r²SCAN+rVV10 run on InCuSiSe4 (I-4) finished: modulus of rigidity = 21 GPa, E = 54 GPa
r2SCAN run on AlScTe3 (Cmc21) finished: modulus of rigidity = 12 GPa, E = 30 GPa
r2SCAN run on IrPr3Te2 (C2/m) finished: modulus of rigidity = 28 GPa, E = 72 GPa
r2SCAN run on Ga4Ag5Te9 (C2) finished: modulus of rigidity = 14 GPa, E = 39 GPa
r2SCAN run on TcMo5Ge6Si6 (Cmm2) finished: modulus of rigidity = 138 GPa, E = 333 GPa
r2SCAN run on Al3Pt6Ge2Si (P21) finished: modulus of rigidity = 59 GPa, E = 158 GPa
PBEsol run on KScZr2N4 (R-3m) finished: modulus of rigidity = 93 GPa, E = 231 GPa
r2SCAN run on Pt2Si3 (Pnma) finished: modulus of rigidity = 82 GPa, E = 210 GPa